Simulation summary

formula; symmetry; case; experiment; functional; theoretical electronic band gap [eV]
In2Ge; P-1; -; -; r2SCAN; 0.00
La2LuB3N6; P-1, no. 2; -; -; r2SCAN+rVV10; 2.54
4H-AlN; -; -; AlN (4H, P63mc): band gap 5.9 eV (film, 298 K, approximate value, epitaxial layer on 4H-SiC, reflectance spectra); HSE06; 5.31
Cs2XeF6; Cmce, no. 64; -; -; GW (G0W0 from r2SCAN); 5.26
Ag2HfGeO5; Pna21, no. 33; -; -; r2SCAN+rVV10; 1.60
Y2ZnRuO6; P21/c, no. 14; -; -; HSE06; 2.02
Na2Cd3S6; C2, no. 5; -; -; r2SCAN+rVV10; 1.01
B6P; Cmce; -; B6P (boron carbide type, R-3m): band gap 3.3 eV (300 K, indirect, E perpendicular to c, optical absorption); r2SCAN+rVV10; 2.87
orthorhombic SnSe; Pnma, no. 62; -; band gap 0.9 eV (orthorhombic); G0W0 with spin-orbit coupling; 0.99
Cu2CSe3; P2, no. 3; -; -; r2SCAN+rVV10; 0.00
Mg6Bi3As; R-3, no. 148; -; -; HSE06; 0.75
SnPO3Cl3; P-1, no. 2; -; -; HSE06; 4.79
HfSbPS6; P6322, no. 182; -; -; r2SCAN+rVV10; 0.00
CdOI2; P-1, no. 2; NM calculation; -; r2SCAN+rVV10; 2.20
Y2Ni2S5; Cmc21; -; -; r2SCAN+rVV10; 0.30
GeSb2Se5; P21/c, no. 14; -; -; HSE06+D3; 0.70
Fe3Ga5O12; P-3m1; -; -; HSE06; 3.12
Ga3Ge2; I4/mmm, no. 139; -; -; r2SCAN; 0.00
LuB3O6; Ibam, no. 72; -; -; DD-r2SCANH with spin-orbit coupling; 8.75
Ti3AlN; Cmcm, no. 63; -; -; HSE06; 0.00
CaSn2Se4F2; R-3m, no. 166; -; -; r2SCAN; 1.01
PtAlNbO6; P-1, no. 2; -; -; r2SCAN; 1.40
GdV; P-1; -; -; r2SCAN; 0.00
Na3Mn2P3; R-3m, no. 166; -; -; r2SCAN; 0.00